{"formula": "GeMgSe2", "sg": "P-3m1, no. 164", "case": "hole carriers", "xc": "r²SCAN with spin–orbit coupling", "remark": "The undoped crystal's own electrons and holes change the coefficient by 10 μV/K or more up to 10¹⁸ per cm³ at 900 K, and the second set's often at heavier doping and lower temperature too. Those values hang on the gap, and on giving electrons and holes the same relaxation time. r2SCAN usually makes a gap too narrow. HSE06 gives these bands a gap of 1.33 eV", "600 K Seebeck coefficient when doped to 1e+18 carriers per cubic centimeter [μV/K]": 644, "600 K Seebeck coefficient when doped to 1e+19 carriers per cubic centimeter [μV/K]": 446, "600 K Seebeck coefficient when doped to 1e+20 carriers per cubic centimeter [μV/K]": 252, "600 K Seebeck coefficient when doped to 1e+21 carriers per cubic centimeter [μV/K]": 81}
{"formula": "AsF3GaH2O4Rb", "sg": "C2/c, no. 15", "case": "hole carriers", "xc": "r²SCAN with spin–orbit coupling", "remark": "The holes are so heavy that they may hop rather than move in bands, which the calculation assumes", "600 K Seebeck coefficient when doped to 1e+18 carriers per cubic centimeter [μV/K]": 830, "600 K Seebeck coefficient when doped to 1e+19 carriers per cubic centimeter [μV/K]": 632, "600 K Seebeck coefficient when doped to 1e+20 carriers per cubic centimeter [μV/K]": 433, "600 K Seebeck coefficient when doped to 1e+21 carriers per cubic centimeter [μV/K]": 234}
{"formula": "Bi4Mg5Sr", "sg": "P-3m1, no. 164", "case": "hole carriers", "xc": "HSE06 with spin–orbit coupling", "600 K Seebeck coefficient when doped to 1e+18 carriers per cubic centimeter [μV/K]": -82, "600 K Seebeck coefficient when doped to 1e+19 carriers per cubic centimeter [μV/K]": -55, "600 K Seebeck coefficient when doped to 1e+20 carriers per cubic centimeter [μV/K]": 95}
{"formula": "CuMgO4V", "sg": "Cmcm, no. 63", "case": "n-type conduction", "xc": "r²SCAN with spin–orbit coupling", "remark": "The undoped crystal's own electrons and holes change the coefficient by 10 μV/K or more up to 10¹⁸ per cm³ at 900 K, and the second set's often at heavier doping and lower temperature too. Those values hang on the gap, and on giving electrons and holes the same relaxation time. r2SCAN usually makes a gap too narrow. HSE06 gives these bands a gap of 2.62 eV; The electrons are so heavy that they may hop rather than move in bands, which the calculation assumes", "600 K Seebeck coefficient when doped to 1e+18 carriers per cubic centimeter [μV/K]": -820, "600 K Seebeck coefficient when doped to 1e+19 carriers per cubic centimeter [μV/K]": -622, "600 K Seebeck coefficient when doped to 1e+20 carriers per cubic centimeter [μV/K]": -423, "600 K Seebeck coefficient when doped to 1e+21 carriers per cubic centimeter [μV/K]": -228}